A Zn atom (bonded to 5 O; 2.58 Å from the defect) at interstitial H (charge +1; as a hydroxyl; nearest metals Zn at 2.5 Å, Zn at 2.6 Å, In at 2.8 Å, Zn at 2.9 Å and Zn at 3.0 Å) in amorphous indium gallium zinc oxide with an atomic ratio of In:Ga:Zn = 2:1:2 was studied in LAK on r2SCAN geometries (remark: such values missed their lab check; a learned potential made the glass), where its quadrupole coupling C_Q of ⁶⁷Zn equals 12.8 MHz.

Within r2SCAN+rVV10, one He atom on free-standing monolayer h-BN with a six-atom hole (one ring) whose 6 rim atoms each carry one H (in its physisorption well) is found to have a theoretical gap between the filled and empty levels at Γ (in a periodic sheet of 72 atoms) of 4.98 eV.